We ran DFT-r2SCAN on Ba2(CN2)F2 in P-3m1 and found that its theoretical E_gap is 3.8 eV.

We ran DFT-r2SCAN on YRhZnGe2 in I-4m2 and found that its ωp is 3.84 eV, its √⟨v_F²⟩ is 5.57 ×10⁵ m/s, its ρ0λ product is 19.2 ×10⁻¹⁶ Ω m², its smallest intraband plasma frequency is 3.70 eV, its ħω_p (max) is 4.11 eV and its product of bulk resistivity and mean free path (ρ0λ) along the optimal axis is 16.2 ×10⁻¹⁶ Ω m².

We ran r2SCAN+rVV10 on LaRhBi2 in I4/mmm and found that its hyperbolic bandwidth is 0.00 eV and its average interband contribution to Im(ε) in the 800–2500 nm range is 38.

When MgMnCr4Se8 in F-43m is calculated with DFT-r2SCAN, the energy separation between the spin-up and spin-down valence band maxima is 0.58 eV and the opposite-spin CBM relative to the overall CBM is 0.65 eV.

When Tm3Cu4Sn4 in C2/m is calculated with DFT-r2SCAN, the interband part of Im ε(ω) at a photon energy of 0.5 eV is 28, the interband part of Im ε(ω) at a photon energy of 0.75 eV is 22, the interband part of Im ε(ω) at a photon energy of 1 eV is 18, the interband part of Im ε(ω) at a photon energy of 1.25 eV is 18, the interband part of Im ε(ω) at a photon energy of 1.5 eV is 21 and the interband part of Im ε(ω) at a photon energy of 2 eV is 18.

We ran r2SCAN+rVV10 on CaPTe3 in P21/c and found that its average net Bader charge per Ca atom is 1.49 e, its average net Bader charge per P atom is -0.19 e and its average net Bader charge per Te atom is -0.43 e.

We ran DFT-r2SCAN on BaAgSn3 in I4mm and found that its interband part of Im ε(ω) at a photon energy of 3 eV is 16 and its interband part of Im ε(ω) at a photon energy of 5 eV is 4.5.

When Ti5Ru6Sb in Immm is calculated with DFT-r2SCAN, the modulus of elasticity in shear is 124 GPa, the Young's modulus is 315 GPa, the Poisson's ratio is 0.27, the mass density is 9.11 g/cm^3, the bulk modulus under hydrostatic loading is 230 GPa and the universal anisotropy is 0.09.

We ran DFT-r2SCAN on TiNbAuAl in Pmmm and found that its modulus of elasticity in shear is 50.0 GPa, its Young's modulus is 135 GPa, its Poisson's ratio is 0.35, its mass density is 9.15 g/cm^3, its bulk modulus under hydrostatic loading is 151 GPa and its universal anisotropy is 3.5.

When Mg2MnSc2S6 in C2/m is calculated with DFT-r2SCAN, the modulus of elasticity in shear is 43.7 GPa, the Young's modulus is 108 GPa, the Poisson's ratio is 0.23, the mass density is 3.00 g/cm^3, the bulk modulus under hydrostatic loading is 66.6 GPa and the universal anisotropy is 0.06.

When Sc3Mn2Co7 in R-3m is calculated with DFT-r2SCAN, the n(Sc 3d) per atom summed over filled states is 1.9, the normalized first moment of the occupied Sc 3d projected density of states about EF is -2.18 eV, the n(Mn 3d) per atom summed over filled states is 5.8, the normalized first moment of the occupied Mn 3d projected density of states about EF is -2.36 eV, the n(Co 3d) per atom summed over filled states is 7.8 and the normalized first moment of the occupied Co 3d projected density of states about EF is -2.54 eV.

We ran r2SCAN+rVV10 on lead bromide iodide in Pnma and found that its B/G is 1.83, its vl is 2.22 km/s, its transverse speed of sound is 1.25 km/s, its average sound velocity is 1.39 km/s, its Debye temperature (ΘD) is 128 K and its κL,min is 0.25 W/m·K.

When Zr2Ta3Ge4 in P21/c is calculated with DFT-r2SCAN, the average net Bader charge per Zr atom is 1.42 e, the average net Bader charge per Ta atom is 0.80 e and the average net Bader charge per Ge atom is -1.31 e.

When Ti3Pd3GeSi2 in P-62m is calculated with DFT-r2SCAN, the Ti 3d PDOS at EF (states/eV/Ti atom) is 1.07, the Pd 4d PDOS at EF (states/eV/Pd atom) is 0.25, the Ge 4s PDOS at EF (states/eV/Ge atom) is 0.007, the Ge 4p PDOS at EF (states/eV/Ge atom) is 0.40 and the Si 3p PDOS at EF (states/eV/Si atom) is 0.12.

When InAsO3 in R3m is calculated with DFT-HSE06, the theoretical minimum direct band gap is 4.98 eV and the theoretical band gap including spin-orbit coupling is 4.29 eV.

We ran r2SCAN+U on CsFeVF6 in Imma and found that its theoretical E_gap is 1.4 eV.